Calculated properties

crystal; space group; case; functional; remark; ΔE_sub [eV]
PtCoY₂C; P4/mmm; Ni_Co, site fraction 1/6; DFT-HSE06; doubtful: it includes the strain energy of another functional's geometry; -0.7
In₂Pt₃; P6₃/mmc; Be_Pt, site fraction 1/24; DFT-PBEsol; doubtful; 0.6
RhTe₆I₃; R3̄c; Ru_Rh, site fraction 1/4; SCAN+rVV10; doubtful: it includes the strain energy of another functional's geometry; 1.3
TiMo3Si2C6; P3m1; V substituting for Ti, 1 in 4; DFT-PBEsol; -; 0.5
YSi₃; I4/mmm; vanadium on the Y site (site 2 of 2), site fraction 1/8; DFT-r2SCAN; doubtful; 2.8
TaBiBa₂O₆; R3̄; La_Ta, site fraction 1/4; DFT-PBEsol; -; 3.6
chalcopyrite cadmium germanium arsenide; -; Mg_Ge, site fraction 1/8; DFT-r2SCAN; -; 0.3
Ga₃Y₄Mg; P4/mmm; Zn_Mg, site fraction 1/4; r2SCAN+SOC; doubtful: it includes the strain energy of another functional's geometry; -0.8
Ba2In2Bi2P; C2/m; Sb substituting for Bi, 1 in 8; DFT-HSE06; -; -0.1
RbKMg2H6; P4/mmm; Ba substituting for K, 1 in 4; r2SCAN+SOC; -; 0.0
GaSrSiH; P3m1; Al_Ga, site fraction 1/9; SevenNet-0 (machine-learned potential); -; -0.1
InCuAg₄; P4/mmm; Au_Ag (13-fold site), site fraction 1/16; DFT-PBEsol; -; -0.3